Si(111) covered by 1 ML H (one per top Si atom), etch step H(g) → H (on the site's own Si), with the surface's Si-Si (the named bond) parted, which frees SiH2(OH)2 (the first reaction of H• near the Si-Si back bond of (*Si)SiH(OH)2), 1.15 nm² surface cell | r²SCAN+rVV10 (remark: not checked against measurements) | adsorption energy before reaction (negative if bound): -0.06 eV
otherwise H-passivated Ge(110) surface, reaction SnH4(g) → SnH3* + H* (dissociative adsorption) at two bonded surface atoms (bare Ge and bare Ge), 1.36 nm² surface cell | r²SCAN+rVV10 (remark: not checked against measurements) | adsorption energy before reaction (negative if bound): -0.48 eV | reaction energy ΔE, separated reactants → product: -2.00 eV
hydroxylated low-quartz SiO₂(0001) with 9.7 geminal Si-OH per nm², etch step (*O)2Si(OH)2 + COF2(g) → (*O)2SiF(OH) + COF(OH)(g) (COF2 replacing OH), 1.44 nm² surface cell | ωB97M-V//r²SCAN+rVV10 with a CCSD(T) cluster correction (remark: not checked against measurements) | adsorption energy before reaction (negative if bound): -0.32 eV | ΔEr from isolated reactants to desorbed products: -0.50 eV | ΔE from separated reactants to adsorbed products, prior to desorption: -1.24 eV | ΔE_des of the gaseous product: 0.74 eV
otherwise H-passivated Si(110) surface, reaction C2H2(g) → C2H2* (addition to dangling bonds; one C atom bonds to each site) at two top atoms that surface each other across a trough (bare Ge and bare Ge), 1.25 nm² surface cell | rev-vdW-DF2//r²SCAN+rVV10 (remark: not checked against measurements) | adsorption energy before reaction (negative if bound): -0.15 eV | reaction energy ΔE, separated reactants → product: -2.13 eV
β-Si3N4(0001) with 6.0 NH2 and 6.0 NH per nm², etch step ClF3(g) → ClF2 (near the surface, with no covalent bond to it) + F (held as an anion, near the surface but with no covalent bond to it), with none of the surface's bonds parted (the first reaction of ClF3 near the Si-N back bond (to *NH) of (*N)2(*NH)SiF), 1.50 nm² cell | HSE06-D3(BJ)//r²SCAN+rVV10 with a CCSD(T) cluster correction (remark: not checked against measurements) | adsorption energy before reaction (negative if bound): -0.43 eV
otherwise hydrogen-covered 4H-SiC(000-1), reaction SiCl4(g) → SiCl3* + Cl* (dissociative adsorption) at two neighbouring top atoms (bare C and bare C), 0.98 nm² surface cell | rev-vdW-DF2//r²SCAN+rVV10 (remark: not checked against measurements) | adsorption energy before reaction (negative if bound): -0.38 eV | reaction energy ΔE, separated reactants → product: -2.73 eV
HfO₂(-111) (monoclinic phase, bare surface), ligand transfer O* + NbCl5 → O-NbCl4* + Cl*, which hands Cl to a top Hf atom (originally bonded to 6 O), 1.31 nm² surface cell | RPBE//r²SCAN+rVV10 (remark: not checked against measurements) | adsorption energy before reaction (negative if bound): -1.10 eV | ΔE_rxn (separated reactants → product): -1.05 eV | lowest reaction energy found among the sites, separated reactants to product: -1.10 eV